First-principles data

Calculations on tetragonal Ga₄GeP₂Se [I-42m, No. 121] with r2SCAN meta-GGA (remark: without LO-TO splitting) yield a highest zone-center phonon of 350 cm-1.
Calculations on Ag2Pt5 [I4/mmm] with r2SCAN meta-GGA yield a density of 17.92 g/cm³, a mean distance to the nearest neighbour of 2.783 Å, a lattice constant a of 2.799 Å, a lattice constant c of 28.17 Å and a mean distance from the Pt site to its 12 nearest neighbours of 2.797 Å.
Calculations on hexagonal YNiSi [P-6m2, No. 187] with DFT (PBEsol) yield a formation energy of -0.8 eV/atom.
Calculations on MoCu2Al [P4/mmm] with HSE06 hybrid DFT yield a density of states within about 0.2 eV of the Fermi level of 0.337 states/eV per atom and a mean Fermi velocity of 5.053 10⁵ m/s.
With r2SCAN meta-GGA, we obtain for tetragonal ordered Rb₀.₅Na₀.₅LiSe [P4mm, No. 99] (keeping the RbNaLi₂S₂ lattice) a mean distance to the nearest neighbour of 2.709 Å and a mean distance from the Se site to its 4 nearest neighbours of 2.531 Å.
Calculations on monoclinic ZrNbSe₄ [P2/m, No. 10] with HSE06 hybrid DFT yield a density of states within about 0.2 eV of the Fermi level of 0.368 states/eV per atom.
With SG4, we obtain for Rb2PoBr6 [I4/m] an elastic constant C33 of 12.78 GPa, an elastic constant C44 of 2.76 GPa, a Poisson's ratio (Hill average) of 0.306, a longitudinal speed of sound in a polycrystal of 1.648 km/s, a transverse speed of sound in a polycrystal of 0.871 km/s and an elastic Debye temperature of 87.13 K.
With PET-OMat-S (machine-learned potential), we obtain for Ta2VC3 [P4/nmm] (remark: without LO-TO splitting) a highest zone-center phonon of 718 cm-1.
With DFT (PBEsol), we obtain for triclinic NaAuCdSiS₂Se₂ [P1, No. 1] a volume of 24 Å³/atom.
Calculations on Sr2TaNbF14 [Pm] (+0.75% biaxial strain in the (001) plane) with r²SCANh yield a calculated smallest direct gap of 6.542 eV.
Calculations on Zr2SSe3 [C2/m] with HSE06 hybrid DFT yield a calculated smallest direct gap of 1.109 eV.
Calculations on rhombohedral ordered Sr₁.₇₅Ca₀.₂₅P [R3m, No. 160] with r²SCAN+SOC yield a formation energy of -1.0 eV/atom.
Calculations on rhombohedral KTlBa₂Br₆ [R3, No. 146] with r²SCAN-L yield a formation energy of -2.1 eV/atom.
With DFT (PBEsol), we obtain for monoclinic CdBiS₂Br [C2/m, No. 12] a static dielectric constant of 35.
With DFT (PBEsol), we obtain for trigonal ordered Cd₀.₅Hg₀.₅Se₀.₂₅Te₀.₇₅ [P3m1, No. 156] a shear modulus (Hill average) of 13.22 GPa, a Young's modulus (Hill average) of 35.97 GPa, an elastic constant C11 of 61.30 GPa, an elastic constant C12 of 36.67 GPa, an elastic constant C13 of 29.29 GPa and an elastic constant C33 of 73.03 GPa.
Calculations on monoclinic K₂YInO₄ [P2/m, No. 10] with r²SCAN+D3(BJ) (remark: doubtful) yield a hole mass (harmonic mean over directions) of 1.314 m_e.
Calculations on monoclinic At₂Cl [C2, No. 5] (keeping the At₂Br lattice) with HISS yield a calculated smallest direct gap of 1.521 eV.
With r2SCAN meta-GGA, we obtain for ScTiB4 [P6/mmm] (1 + 1 superlattice) a volume of 9 Å³/atom.
Calculations on LaYSiSe [R3m] with DFT-LDA yield a formation energy of -1.4 eV/atom.
Calculations on tetragonal Ti₆Rh₂Mn₃Co [I4mm, No. 107] with MACE-MPA-0 (machine-learned potential) yield a transverse speed of sound in a polycrystal of 3.183 km/s and an elastic Debye temperature of 443.6 K.
With DFT-LDA, we obtain for tetragonal Pb₄CdTeSe₄ [I4/m, No. 87] (remark: doubtful: it includes the strain energy of another functional's geometry) a formation energy of -0.4 eV/atom.
With WC, we obtain for rhombohedral LuAl₃O₆ [R3, No. 146] a calculated band gap of 5.0 eV.
With rVV10, we obtain for ZnAlNO [Pmc21] a calculated band gap of 2.0 eV.
With r²SCAN+rVV10, we obtain for B2 CoHf [Pm-3m] a magnetic moment of 0.5 μB/atom.